{"compound": "Pt(001)/P4mm-PbZr0.5Ti0.5O3(001)/Pt(001) junction in short circuit", "system": "17 cation planes thick, ending in PbO, ordered alloy, fcc Pt strained to fit the film, abrupt single-domain model, at the interface that the polarization points away from", "method": "r2SCAN+rVV10", "remark": "not checked against measurements", "interlayer spacing between the last cation layer of the film and the first electrode layer [Å]": 2.61, "buckling of the first electrode layer [Å]": 0.29, "net charge of the nearer electrode half by Bader partitioning, normalised to interface area [e/nm²]": 0.90, "average Bader charge of the film's outermost O atoms [e]": -1.06, "maximum protrusion of film oxygen beyond the film's outermost cations [Å]": 0.57}
{"compound": "Si", "system": "F–C complex (F_i–C_i), charge 0, spin 1/2, about Cs symmetry, nucleus: Si with 4 Si at 2.30 to 2.37 Å, 3.4 Å from the atom with the most spin, mean of 2 alike", "method": "HSE", "remark": "sensitive to the k-mesh; the isotropic part lacks core polarization", "²⁹Si A-tensor principal component of least magnitude [MHz]": -31.9, "²⁹Si principal hyperfine coupling constant (intermediate in magnitude) [MHz]": -32.6, "largest-magnitude principal value of the ²⁹Si hyperfine tensor [MHz]": -51.7}
{"compound": "near-interfacial V_O in an amorphous Al2O3/SiO2 bilayer, both layers amorphous", "system": "1.2 Å into the amorphous Al2O3 from interface 1, total charge +1, reaction: H in the O vacancy → the vacancy + H on a nearby anion", "method": "HSE", "remark": "one path at one site in one model; an end point may not be fully relaxed; not checked against measurements", "forward barrier height [eV]": 2.36, "reverse reaction barrier [eV]": 0.86, "ΔE_rxn [eV]": 1.50}
{"compound": "alpha-quartz SiO2", "space_group": "P3_221", "system": "C dopant on an O site (C_O), charge -1, spin 1/2, about C1 symmetry, nucleus: Si with 3 O at 1.65 to 1.66 Å and 1 C at 1.74 Å, 1.74 Å from the atom with the most spin", "method": "r2SCAN on HSE06 geometries", "spin density integrated over the atom's Voronoi cell [electrons]": 0.038}
{"compound": "TiN(100) (clean surface)", "system": "inhibitor layer of diethyl disulfide (bound by Et2S2 → 2 C2H5S*), 1.78 nm² cell", "method": "optB88-vdW//r2SCAN+rVV10", "remark": "r2SCAN+rVV10 missed its lab check on layers' densities and losses; its electronic state is in doubt", "ΔE per molecule added, θ = 2.2 → 2.8 nm⁻² [eV]": -2.45, "ΔE per molecule added, θ = 2.8 → 3.4 nm⁻² [eV]": -0.56}
{"compound": "amorphous indium zinc oxide with an atomic In:Zn ratio of 1:2", "system": "O atom (bonded to 1 In and 3 Zn; 3.59 Å from the defect) at interstitial H (charge -1; as H on metal; nearest metals Zn at 1.5 Å, In at 2.2 Å, Zn at 2.5 Å, In at 2.6 Å and Zn at 2.8 Å)", "method": "LAK on r2SCAN geometries", "remark": "such values missed their lab check; a learned potential made the glass; usually not the lowest form at this charge; includes a lasting rearrangement of the glass", "¹⁷O quadrupole coupling constant (C_Q) [MHz]": -2.77}
{"compound": "gas-phase dissociative electron attachment e⁻ + Ni(CO)(CNMe) → Ni(CNMe)⁻ + CO", "system": "CNMe: methyl isocyanide", "method": "PBE0-D3(BJ)//ωB97X-D3(BJ)", "remark": "not checked against measurements; the double hybrid and the other functionals disagree", "thermochemical reaction threshold ΔE(0 K) [eV]": 1.91}
{"compound": "the gas-phase dissociation SnCl4(OMe2)⁺ (in loosely held pieces) → SnCl3(OMe2)⁺ + Cl", "method": "ωB97M-V//ωB97X-D3(BJ)", "remark": "not checked against measurements", "fragmentation energy at 0 K [eV]": 0.58}
{"compound": "gas-phase ion-pair formation e⁻ + GeCl2(NHMe2) → GeCl(NHMe2)⁺ + Cl⁻ + e⁻", "method": "B2GP-PLYP-D3(BJ)//ωB97X-D3(BJ)", "remark": "not checked against measurements", "thermochemical reaction threshold ΔE(0 K) [eV]": 6.64}
{"compound": "amorphous Si3N4 surface with 4.3 NH2 nm⁻² and 4.3 NH nm⁻²", "system": "reaction [C4H11N]* + MoO2Cl2 → [C4H11N]·MoO2Cl2 at a full inhibitor layer of butylamine (bound by BuNH2 → C4H11N*; 1.7 per nm²), 1.16 nm² cell", "method": "HSE06-D3(BJ)//r2SCAN+rVV10", "remark": "not checked against measurements; an unconfirmed saddle; its edge-sharing tetrahedra may be unusually reactive; one patch of a glass that a learned potential made; the slab has a lower form", "energy of the transition state with respect to the separated reactants [eV]": -1.23, "activation energy E_a referenced to the adsorbed state [eV]": 0.73}
{"compound": "Σ9 (221)[1-10] symmetric tilt grain boundary in CsCl-type NiAl doped with interstitial hydrogen", "system": "1.35 solute atoms per nm²", "method": "LAK + Landauer transport", "remark": "the same calculation in r2SCAN missed its lab check on pure metals' clean boundaries; a lower structure may exist; may not be converged", "impurity-induced excess boundary resistance (resistance × area) [fΩ m²]": -0.010, "ASR (area-specific resistance) [fΩ m²]": 1.17, "average probability of electron reflection [%]": 55.4, "conductance per area from the Landauer formula [×10¹⁵ S/m²]": 0.4720}
{"compound": "SiMe3(OH) adsorbed on bare CoSi2(111), ending in a Si-Co-Si trilayer", "system": "coverage 0.91 per nm², intact", "method": "rev-vdW-DF2", "shortest bond from adsorbate O to surface Si [Å]": 1.91}
{"compound": "the gas-phase reaction Ni(PMe3)3 → Ni(PMe3)2 + PMe3", "method": "PBE0-D3(BJ)", "remark": "this method missed its lab check", "bond dissociation energy at 298 K (as an enthalpy) [kJ mol⁻¹]": 143.8, "reaction entropy ΔS_r (298 K, 1 bar) [J/(mol K)]": 153}
{"compound": "an isolated pair of neutral K and Rh atoms", "system": "lowest electronic state found, relative to the separate atoms", "method": "scalar-relativistic Hartree-Fock", "remark": "not checked against measurements", "pair potential V(r) at r = 0.6 Å [eV]": 881.4, "pair potential V(r) at r = 0.7 Å [eV]": 528.4, "pair potential V(r) at r = 0.8 Å [eV]": 311.2, "pair potential V(r) at r = 0.9 Å [eV]": 187.6, "pair potential V(r) at r = 1 Å [eV]": 117.3, "pair potential V(r) at r = 1.1 Å [eV]": 75.77}
{"compound": "Ge", "system": "Li on a lattice site (Li_Ge), charge -3, Li relaxed off the site, like an interstitial beside a vacancy", "method": "HSE", "remark": "rough, as its electronic state depends on the k-points; rough, as an atom is too loosely held to be harmonic", "on-site force constant of Li along the softest direction [eV/Å²]": 2.4, "Li self-force constant in the principal direction of intermediate stiffness [eV/Å²]": 3.7, "Li self-force constant along the stiffest principal axis [eV/Å²]": 3.8}
{"compound": "amorphous indium gallium oxide with an atomic In:Ga ratio of 1:2", "system": "O atom (bonded to 3 Ga at 1.83 to 2.02 Å), defect-free, quenched sample 2", "method": "r²SCAN", "remark": "such values missed their lab check; a learned potential made the glass", "¹⁷O quadrupole coupling constant (C_Q) [MHz]": -6.00, "quadrupole asymmetry parameter η": 0.80}
{"compound": "gaseous HfF4(C2H4)", "system": "name: (ethylene)tetrafluorohafnium", "method": "ωB97X-D3(BJ)", "Hf Hirshfeld charge [e]": 0.93, "Hirshfeld charge on each F atom [e]": -0.27, "q_Hirshfeld(C2H4) [e]": 0.16}
{"compound": "gaseous SbCl3(NH3)", "system": "name: amminetrichloroantimony", "method": "ωB97M-V//ωB97X-D3(BJ)", "remark": "not checked against measurements", "VIE [eV]": 9.75, "adiabatic IP [eV]": 9.13, "adiabatic electron affinity (optimised anion fragmented but still loosely held together) [eV]": 1.67, "vertical detachment energy of the anion (weakly bound fragments) [eV]": 3.89}
{"compound": "Σ5 (210)[001] symmetric tilt grain boundary in rock-salt TiC", "method": "r²SCAN", "remark": "not checked against measurements", "W_sep (work of separation) [J m-2]": 3.38}
{"compound": "ligand-exchange equilibrium [GeF2(OH)2(H2O)2] + HF ⇌ [GeF3(OH)(H2O)2] + H2O in water", "method": "r2SCAN-D4/SMD//B3LYP-D4 with no outer waters", "remark": "not checked against measurements, and ωB97M-V/SMD's mean absolute error on binding constants is 8.1 log units", "log K_eq at 25 °C": 6.9}
{"compound": "bare, unpassivated NiSi(010) (space group No. 62, Pnma setting, b shortest)", "system": "Cl atom (in Cl2HSi; bonded to Si, and to Ni of the surface) of reacted SiHCl3 (split into Cl2HSi (on Ni and Si) and Cl (on Si)), coverage 0.89 per nm²", "method": "r2SCAN ΔSCF on r2SCAN+rVV10 geometries", "remark": "not checked against measurements; the thin slab distorts; the surface is metastable, as it has a lower form; other products may be lower", "chemical shift of the chlorine 2p3/2 binding energy relative to chlorine bonded to silicon in SiHCl3 vapour, corrected by adding the work function of the adsorbate-free surface [eV]": -2.30, "initial-state contribution to the chlorine 2p3/2 chemical shift from chlorine bonded to silicon in SiHCl3 vapour, corrected by adding the adsorbate-free substrate's work function [eV]": 0.26, "final-state relaxation contribution to the Cl 2p3/2 chemical shift from chlorine bonded to silicon in the free SiHCl3 molecule, vacuum-referenced by adding the adsorbate-free surface's work function [eV]": -2.56}
{"compound": "substitution of H4SiO4 for H2O in aqueous [TiO(H2O)5]²⁺ to form [Ti(H3SiO4)(OH)(H2O)4]²⁺", "system": "ligand, in any protonation state: silicate", "method": "PBE0-D3(BJ)/SMD//B3LYP-D4 with 12 explicit outer waters", "remark": "not checked against measurements, and ωB97M-V/SMD's mean absolute error on binding constants is 1.8 log units", "log K_eq at 25 °C": 2.7}
{"compound": "amorphous InGaZnO4", "system": "Ga atom (bonded to 6 O at 1.92 to 2.23 Å), defect-free, quenched sample 6", "method": "LAK on r2SCAN geometries", "remark": "such values missed their lab check; a learned potential made the glass", "C_Q(⁷¹Ga) [MHz]": 11.9}
{"compound": "am-HfO2 with a surface F concentration of 6.7 at./nm²", "system": "surface Hf atom (bonded to 5 O and F, and to N of the adsorbate; 3.3 Å below the adsorbate-free surface's top heavy atom) beside intact adsorbed SiMe3(NMe2), coverage 0.84 per nm²", "method": "r2SCAN+rVV10", "remark": "one small patch, and a learned potential made the glass; the surface is metastable, as it has a lower form", "min. Hf-O bond distance [Å]": 2.01, "Hf-O bond length (max) [Å]": 2.59, "length of the Hf–F bond [Å]": 2.11, "Hf–N bond length to the adsorbate [Å]": 2.53}